First-principles data

HSE06 hybrid DFT run on RbAuSeSO8 (space group P1, triclinic) finished: V/N = 16 Å3/atom
PET-MAD-S 1.6 (machine-learned potential) run on ordered Sn0.9Si0.1 (space group R3m, rhombohedral), +2% biaxial strain parallel to (0001) finished: V/N = 35 Å3/atom